PBEsol gives the (100) surface plane of ZrSnO4 (space group No. 119) (film thickness 9.9 Å) an EA of 4.1 eV. r²SCAN+rVV10 gives a sheet of AlB2N3 (space group P63/mcm) (2 layers) an EA of 1.6 eV. HSE12 predicts that the (001) surface plane of FeAuSb4 (space group No. 14) (film thickness 12.9 Å) (remark: doubtful) has an EA of 4.0 eV. HSE06 predicts that the (10-11) surface of α-B (space group R-3m) (4.0 Å film) has an EA of 4.9 eV. HSE06 gives the (010) surface plane of SrTiO3 (space group No. 11) (film thickness 7.7 Å) an EA of 1.1 eV. Experiment gives SrTiO3 (Pm-3m) an electron affinity of 3.9 eV. r²SCAN+rVV10 gives the (010) surface plane of CuPS (space group No. 62) (film thickness 5.3 Å) an EA of 3.7 eV. HSE06 gives the (110) surface of Tl2ZrBr6 (space group C2/m) (11.9 Å film) (remark: doubtful: the cells may differ in a second way, such as a distortion that only some of them made, so their differences needn't come from the stated change) an EA of 3.7 eV. HSEsol predicts that the (010) surface plane of Ag2ClBr (space group No. 42) (film thickness 5.9 Å) has an EA of 3.6 eV. HISS gives the (010) surface plane of LaYO4 (space group No. 8) (film thickness 5.9 Å) an EA of 0.8 eV. LDA predicts that an isolated sheet of MgBi2Te4 (space group No. 166) (1-layer) has an EA of 4.3 eV. PBEsol gives the (110) surface plane of Pb2CdSnTe4 (space group No. 99) (film thickness 9.5 Å) an EA of 4.0 eV. HSE06+D3(BJ) gives an isolated sheet of Ga4Se3S (space group No. 12) (3-layer slab) (remark: doubtful) an EA of 3.6 eV.